DFT results

| Formula | Symmetry | Functional | Energy of formation [eV per atom] |
|---|---|---|---|
| HfZrAs4 | Pmn21 | PBEsol | -0.87 |